Ga4Sb2O9 (#55)
functional: DD-RSH-CAM with spin-orbit coupling
computed DD-RSH-CAM minimum direct gap minus fundamental gap: 0.08 eV

Li2H4TeO6 (#12)
functional: DD-RSH-CAM with spin-orbit coupling
computed DD-RSH-CAM minimum direct gap minus fundamental gap: 0.10 eV

ZnBeGe2N4 (#82)
functional: DD-RSH-CAM with spin-orbit coupling
computed DD-RSH-CAM minimum direct gap minus fundamental gap: 0.00 eV

CsTeO2F (#14)
functional: DD-RSH-CAM with spin-orbit coupling
computed DD-RSH-CAM minimum direct gap minus fundamental gap: 0.10 eV

Mg2V2O7 (#2)
functional: DD-RSH-CAM
computed DD-RSH-CAM minimum direct gap minus fundamental gap: 0.02 eV

Mg5Tl2In12Si5As4P20 (#121)
functional: DD-RSH-CAM with spin-orbit coupling
computed DD-RSH-CAM minimum direct gap minus fundamental gap: 0.00 eV

CuPSe2 (#14)
functional: DD-RSH-CAM with spin-orbit coupling
computed DD-RSH-CAM minimum direct gap minus fundamental gap: 0.61 eV

BiBeSiBO6 (#29)
functional: DD-RSH-CAM with spin-orbit coupling
computed DD-RSH-CAM minimum direct gap minus fundamental gap: 0.00 eV

wurtzite CdTe (#186)
functional: DD-RSH-CAM with spin-orbit coupling
computed DD-RSH-CAM minimum direct gap minus fundamental gap: 0.00 eV

BiAsO4 (P21/c)
functional: DD-RSH-CAM with spin-orbit coupling
computed DD-RSH-CAM minimum direct gap minus fundamental gap: 0.08 eV

Yb2AlTaO6 (#14)
functional: DD-RSH-CAM with spin-orbit coupling
computed DD-RSH-CAM minimum direct gap minus fundamental gap: 0.00 eV

Li4Sr2YAlSiN6 (Cm)
functional: DD-RSH-CAM with spin-orbit coupling
computed DD-RSH-CAM minimum direct gap minus fundamental gap: 0.27 eV

Ga5V4O16(PO4)·H2O (#1)
functional: DD-RSH-CAM with spin-orbit coupling
computed DD-RSH-CAM minimum direct gap minus fundamental gap: 0.02 eV

MgZnO2 (Pmmn)
functional: DD-RSH-CAM with spin-orbit coupling
computed DD-RSH-CAM minimum direct gap minus fundamental gap: 0.42 eV

AcZrO2N (Pna21)
functional: DD-RSH-CAM with spin-orbit coupling
computed DD-RSH-CAM minimum direct gap minus fundamental gap: 0.00 eV

BaCaSi (#129)
functional: DD-RSH-CAM with spin-orbit coupling
computed DD-RSH-CAM minimum direct gap minus fundamental gap: 0.00 eV